DFT results

Q: What does TASK on r²SCAN geometries give for MgZnO2 (Pmc21) with Ce on 3.12% of the Zn sites (6.6×10²⁰ cm⁻³) (ordered alloy, periodic array of neutral dopants, at the undoped r2SCAN lattice, no spin-orbit coupling) (remark: not checked against measurements)?
A: The Ce contribution to the conduction band minimum is 6.1 % and the conduction band edge spin splitting (minority minus majority) is 0.026 eV.